| Compound | Symmetry | System | Theory | Remark | Electron effective mass [m_e] | experiment |
|---|---|---|---|---|---|---|
| ordered GeS0.25Se0.75 | Pm, monoclinic | (001)-plane biaxial strain: -2.4% | rev-vdW-DF2 | doubtful: the gap is so narrow that the bands may be inverted | 0.21 | - |
| ordered Mg0.4Zn0.6O | R3m, rhombohedral | - | vdW-DF2 | - | 0.23 | - |
| CaHf2O5 | Cmcm, orthorhombic | - | DFT-LDA | - | 2.01 | - |
| Cs3BrI2 | C2/m, monoclinic | P = 3 GPa | PBE+D3(BJ) | - | 0.44 | - |
| ordered W0.25Mo0.75S0.5Se1.5 | Cm, monoclinic | (100) plane strained biaxially by -4.5%, remaining dimensions unchanged | r2SCAN+D3(BJ) | doubtful | 0.43 | - |
| tin(IV) oxide | I4/m, tetragonal | - | GGA-PBE | - | 0.30 | SnO2 (P42/mnm): electron mass 0.3 m_e (density-of-states) |
| ordered Sn0.25Ge0.75Se | Pm, monoclinic | uniaxially strained by -2% along [100] | DFT-LDA | doubtful: the gap is so narrow that the bands may be inverted | 0.17 | - |
| GaAlSb2 | P-4m2 | - | GGA-PBEsol | - | 0.11 | - |
| Mo2STe3 | Imm2 | - | r2SCAN+rVV10 | - | 0.61 | - |
| ZrGe3O8 | C2/m, monoclinic | - | mBJ | - | 0.39 | - |
| antifluorite dilithium telluride | - | P = 1 GPa | PW91 | - | 0.35 | - |
| Ga2AlAs3 | Imm2, orthorhombic | (001)-plane biaxial strain: +4.5% | GLLB-SC | - | 0.06 | - |